First-principles data

Calculations on the reaction RuO4 → RuO4 (which only trades O with the surface, and is left with no bond to it) on amorphous SiO2 with 4.1 Si-CH3 groups/nm² (cell footprint 1.45 nm²) with optB88-vdW//r2SCAN+rVV10 (remark: r2SCAN+rVV10 missed its lab check on barriers; a lower path may exist; may include the release of crowding strain; one patch of a glass that a learned potential made; the saddle may be that of another motion; the slab may have a lower form) yield an E_TS relative to the separated reactants of 1.85 eV.